Computed values

1. aminated monoclinic HfO2(001), with 3.8 bridging NH2 and 3.8 bridging OH per nm², surface Hf atom (bonded to 6 O, and to F of the adsorbate; 1.6 Å below the adsorbate-free surface's top heavy atom) beside reacted F2 (split into F (on N) and F (on Hf)), coverage 0.95 per nm²: r2SCAN on r2SCAN+rVV10 geometries (remark: the surface is metastable, as it has a lower form; other products may be lower) net Bader charge of the hafnium atom in the ground state 2.66 e, final-state partial charge on Hf from Bader analysis, including the charge of the core hole 2.81 e